Formula & Symmetry & System & Functional & Result \\
\hline
L10 TiAl & - & - & PW91 & electronic density of states near the Fermi level (within about 0.2 eV) 0.872 states/eV per atom; mean Fermi speed 3.769 10⁵ m/s \\
WC-type NbN & P$\bar{6}$m2, no. 187 & - & revPBE & electronic density of states near the Fermi level (within about 0.2 eV) 0.112 states/eV per atom \\
HfZrCSi & P4/mmm & - & r²SCAN & electronic density of states near the Fermi level (within about 0.2 eV) 0.154 states/eV per atom; mean Fermi speed 4.997 10⁵ m/s \\
MoP & P-6m2 & +4.5% biaxial strain in the (10-10) plane & PBE & electronic density of states near the Fermi level (within about 0.2 eV) 0.441 states/eV per atom; mean Fermi speed 5.649 10⁵ m/s; Drude plasma energy ħω_p averaged over directions 5.144 eV; directionally averaged resistivity–mean free path product 11.59 10⁻¹⁶ Ω m²; E$_{strained}$ − E$_{unstrained}$ 75.03 meV atom⁻¹; direction-averaged in-plane stress σ$_{ip}$ (positive for tension) 17.45 GPa \\